| Formula | System | Functional | Remark | Result |
|---|---|---|---|---|
| clean GaSb(110) | reaction SiH4(g) → SiH3* + H* (dissociative adsorption; SiH3 goes to the Ga atom and H to the Sb atom) at two bonded surface atoms (bare Ga and bare Sb), 1.58 nm² cell | r2SCAN+rVV10 | this method missed its lab check on barriers | forward reaction barrier from the adsorbed state 1.15 eV; transition state energy with respect to the isolated reactants 0.82 eV; barrier for the reverse reaction 0.64 eV; energetic span δE, max(Ej − Ei) with state j after state i 1.15 eV |
| bare β-Si3N4(0001) | reaction Hf(NMe2)3* → Hf(NMe2)2* + NMe2* (further dissociation; following Hf(NMe2)4 → Hf(NMe2)3* + NMe2*; the grafted Hf is bonded to one N of the surface), 1.50 nm² cell | RPBE//r2SCAN+rVV10 | not checked against measurements; a lower path may exist; other bonds change too | forward activation energy, maximum minimum-to-transition-state rise 2.81 eV |
| bare wurtzite ZnO(10-10) | reaction MeOH → OMe* + H* (dissociative adsorption), 1.34 nm² cell | HSE06-D3(BJ)//r2SCAN+rVV10 | r2SCAN+rVV10 missed its lab check on barriers | forward reaction barrier from the adsorbed state 0.61 eV; transition state energy with respect to the isolated reactants -0.74 eV; barrier for the reverse reaction 0.22 eV |
| hydroxylated α-Al2O3(0001) with 15.3 bridging OH/nm² | reaction O-H* + FeCp2 → O-Fe(C5H5)* + CpH (first ligand exchange), periodic surface cell, 1.37 nm² | HSE06-D3(BJ)//r2SCAN+rVV10 | r2SCAN+rVV10 missed its lab check on barriers; a spin crossing wasn't calculated; its electronic state is in doubt | forward reaction barrier from the adsorbed state 3.17 eV; transition state energy with respect to the isolated reactants 2.33 eV; Ea,rev (from adsorbed products) 1.67 eV; overall reaction barrier, maximum energy rise from any state to a subsequent state, including product desorption 3.17 eV |
| Si(100)-(2×1) slab fully Cl-capped at the dimers, one Cl per dimer atom | etch step Cl(g) → Cl (on its neighbour Si), with the surface's Si-Si parted (the first reaction of Cl• near the C-Si back bond of (*Si)2CCl2; once the site has reacted with 1 Cl2; C in place of the reacting Si atom), 1.18 nm^2 surface supercell | RPBE//r2SCAN+rVV10 | r2SCAN+rVV10 missed its lab check on barriers; a lower path may exist; a structure isn't fully relaxed; another bond may react more easily; includes the strain of a crowded layer; its electronic state is in doubt; semilocal DFT tends to lower or remove radicals' barriers; the etchant has already bound at the start; the path was followed in a higher electronic state; the saddle may be that of another motion | intrinsic barrier from the adsorbed state 0.28 eV; highest overall barrier between any state and a later state on the energy profile 0.28 eV |
| borosilicate glass with four B to 15 Si (modelled as Si30B8O72) | reaction Si-O + NH3 → Si-NH2 + H-O of one molecule with one Si-O bond, at one 1.61 Å bond picked as typical, with the attacked Si bonded to 4 O, and the leaving O to 2 Si at an angle of 153° to the bond | rev-vdW-DF2 on r2SCAN+rVV10 geometries | barely checked against measurements; the glass is a bond-switching model; other bonds change too; probably about 0.2 eV too low, to judge by coupled cluster on molecules; includes the molecule's move from another atom, where it may react more easily | barrier height from the molecule's lowest-energy configuration adjacent to the bond 2.22 eV |
| MgO(111) hydroxylated to 13.1 bridging OH per nm² | reaction O-H* + TiCl4 → O-TiCl3* + HCl (first ligand exchange), periodic surface cell, 0.91 nm² | HSE06-D3(BJ)//r2SCAN+rVV10 | r2SCAN+rVV10 missed its lab check on barriers; a lower path may exist; the path was followed in a higher electronic state; the saddle may be that of another motion | activation energy from an intermediate 0.25 eV; transition state energy with respect to the isolated reactants -0.58 eV; Ea,rev (from adsorbed products) 1.97 eV; overall reaction barrier, maximum energy rise from any state to a subsequent state, including product desorption 0.50 eV |
| Ge(110), with one H on each top Ge atom | etch step (*Ge)(*GeH)2Ge(OH) + HF(g) → (*Ge)(*GeH)GeF(OH) + *GeH2 (HF breaking the Ge-Ge chain bond), 1.36 nm² cell | rev-vdW-DF2//r2SCAN+rVV10 | r2SCAN+rVV10 missed its lab check on barriers | ΔE‡ relative to the adsorbed reactants 2.00 eV; barrier height relative to the separated reactants 1.48 eV; reverse activation barrier 0.95 eV |
| α-cristobalite SiO2(101) slab with 4.9 single Si–OH groups per square nanometer of surface | reaction O-H* + SiMe(OMe)3 + MeNH2 → O-SiMe(OMe)2* + MeOH + MeNH2 (first ligand exchange), slab area 1.63 nm² per cell | HSE06-D3(BJ)//r2SCAN+rVV10 | r2SCAN+rVV10 missed its lab check on barriers | barrier height ΔE‡ referenced to the adsorbed reactant state 0.75 eV; ETS relative to the separated reactants -1.15 eV; activation barrier for the reverse reaction, starting from the adsorbed products 0.60 eV; effective barrier with desorption included (largest climb from any state to a later one along the reaction path) 1.22 eV |
| clean InN(000-1) 2x2, In adatom model | reaction Al(CH3)3(g) → Al(CH3)2* + CH3* (dissociative adsorption; Al(CH3)2 goes to the N rest atom and CH3 to the In adatom) at an adatom and the nearest rest atom (bare In and bare N), periodic surface cell, 1.30 nm² | r2SCAN+rVV10 | this method missed its lab check on barriers | forward reaction barrier from the adsorbed state 0.02 eV; transition state energy with respect to the isolated reactants -3.01 eV; barrier for the reverse reaction 0.66 eV |
| otherwise unpassivated GaAs(110) surface | reaction Cl* + H* → HCl(g) (recombinative desorption) at two bonded surface atoms (Ga-Cl and As-H), periodic surface cell, 1.35 nm² | rev-vdW-DF2//r2SCAN+rVV10 | r2SCAN+rVV10 missed its lab check on barriers | E_act 1.27 eV; Ea,rev (from adsorbed products) 0.40 eV |
| a-Si:H with C_H = 10 at.% (simulation cell: H12Si108) | reaction Si-H + HCl → Si-Cl + H2 of one molecule with one Si-H bond, at one typical 1.49 Å bond, attacked Si bonded to 2 H and 2 Si, leaving H bonded to 1 Si | r2SCAN+rVV10 | barely checked against measurements; a learned potential made the glass; probably about 0.2 eV too low, to judge by coupled cluster on molecules | barrier height from the molecule's lowest-energy configuration adjacent to the bond 0.07 eV |
| otherwise H-passivated Ge(001)-2×1 surface | reaction H* + Br* → HBr(g) (recombinative desorption) at neighbouring atoms of two dimers in one row (Ge-H and Sn-Br), periodic surface cell, 2.56 nm² | RPBE//r2SCAN+rVV10 | r2SCAN+rVV10 missed its lab check on barriers; no saddle was found | E_act 1.64 eV; overall reaction barrier, maximum energy rise from any state to a subsequent state, including product desorption 1.94 eV |
| InF3(01-12) | ligand transfer F* + Zn(CH3)2 → CH3* + ZnF(CH3), which hands CH3 to a top In atom (originally bonded to 6 F), 1.17 nm² cell | ωB97M-V//r2SCAN+rVV10 | r2SCAN+rVV10 missed its lab check on barriers; a barrierless path may exist; a lower path may exist; the saddle may be that of another motion | intrinsic barrier from the adsorbed state 0.00 eV; TS energy relative to separated reactants -0.36 eV; reverse activation barrier relative to the adsorbed products 0.94 eV |
| clean GaN(0001) with N adatoms, strained by −3.0% in its plane | reaction 2 N (adatoms) → N2(g) (desorption of a group V dimer) at two adatoms in neighbouring hollows (bare N and bare N), not counting the cost of moving one adatom there from the 2×2 pattern, 0.99 nm² cell | HSE06-D3(BJ)//r2SCAN+rVV10 | not checked against measurements; a spin crossing wasn't calculated; its electronic state is in doubt; the forward barrier counts from a state in which a bond has already changed | activation energy from an intermediate 3.22 eV |
| Si0.5Ge0.5(100)-(2×1), with one Cl on each dimer atom | etch step (*Ge)2(*GeCl)SiCl + Cl(g) → (*Ge)(*GeCl)SiCl2 + *Ge• (Cl• breaking the Si-Ge back bond, from the Si side), at a site where one Si atom starts bonded to Cl at 2.04, Ge at 2.38, Ge at 2.39, Ge at 2.46 Å, 1.22 nm² cell | rev-vdW-DF2//r2SCAN+rVV10 | r2SCAN+rVV10 missed its lab check on barriers; one random arrangement of the alloy; semilocal DFT tends to lower or remove radicals' barriers; the saddle may be that of another motion | intrinsic barrier from the adsorbed state 0.03 eV |
| otherwise clean InP(110) | reaction C2H5* + H* → C2H6(g) (recombinative desorption) at two bonded surface atoms (In-C2H5 and P-H), 1.47 nm² cell | r2SCAN+rVV10 | this method missed its lab check on barriers; a higher saddle may lie on the way | E_act 1.69 eV; Ea,rev (from adsorbed products) 2.09 eV |
| bare W(110) facet | reaction InMe3 → InMe2* + Me* (dissociative adsorption), periodic surface cell, 1.13 nm² | r2SCAN+rVV10 | this method missed its lab check on barriers; no saddle was found | Ea (relative to the path's starting point) 0.00 eV |
| bare monoclinic ZrO2(001) | etch step CH2F2(g) → CH2F (on 1 O and 1 Zr) + F (on 2 Zr), with the surface's Zr-O parted (CH2F2 breaking its C-F bond), 1.07 nm² cell | rev-vdW-DF2//r2SCAN+rVV10 | not checked against measurements; the surface is metastable, as it has a lower form | intrinsic barrier from the adsorbed state 1.06 eV; TS energy relative to separated reactants 0.47 eV; reverse activation barrier, Ea,rev 3.48 eV |
| (100) LiF surface | ligand transfer F* + Ga(NMe2)3 → NMe2* + GaF(NMe2)2, which hands NMe2 to a top Li atom (originally bonded to 5 F), 1.18 nm^2 surface supercell | HSE06-D3(BJ)//r2SCAN+rVV10 | r2SCAN+rVV10 missed its lab check on barriers; a lower path may exist; no saddle was found; the product has a lower form | intrinsic barrier from the adsorbed state 4.38 eV |
| bare Au(111) facet | reaction Ti(NMe2)4 → Ti(NMe2)3* + NMe2* (dissociative adsorption), periodic surface cell, 1.16 nm² | r2SCAN+rVV10 | this method missed its lab check on barriers; a lower path may exist | forward reaction barrier from the adsorbed state 0.95 eV; transition state energy with respect to the isolated reactants -0.58 eV; barrier for the reverse reaction 0.32 eV; energetic span δE, max(Ej − Ei) with state j after state i 0.95 eV |
| α-AlF3(01-12), 5c site | ligand transfer F* + SiCl4 → Cl* + SiFCl3, which hands Cl to a top Al atom (originally bonded to 5 F; already with 1 Cl in place of as many F), 1.92 nm^2 surface supercell | r2SCAN+rVV10 | this method missed its lab check on barriers; other bonds change too; the barrier may be largely the molecule's release from another site | intrinsic barrier from the adsorbed state 0.50 eV; TS energy relative to separated reactants -0.21 eV; reverse activation barrier relative to the adsorbed products 0.12 eV |
| clean InAs(110) surface | etch step *In + *AsH2 + HBr(g) → *In-Br + AsH3(g) (HBr turning AsH2 into AsH3; once the site has reacted with 2 HBr), supercell cross-section 1.57 nm² | r2SCAN+rVV10 | not checked against measurements; a higher saddle may lie on the way; a lower path may exist; the saddle covers only a later part of the step | ΔE‡ relative to the adsorbed reactants 0.54 eV; barrier height relative to the separated reactants -0.04 eV |
| hydroxylated anatase TiO2(001) with 4.7 terminal OH/nm² | reaction O-H* + O-Ti(C5Me5)(OMe)2* → (O)2Ti(C5Me5)(OMe)* + MeOH (later ligand exchange; following O-H* + Ti(C5Me5)(OMe)3 → O-Ti(C5Me5)(OMe)2* + MeOH; the grafted Ti is bonded to one O of the surface), periodic surface cell, 1.28 nm² | ωB97M-V//r2SCAN+rVV10 | r2SCAN+rVV10 missed its lab check on barriers; a lower path may exist | E_act 0.46 eV; Ea,rev (from adsorbed products) 0.31 eV; overall reaction barrier, maximum energy rise from any state to a subsequent state, including product desorption 0.60 eV |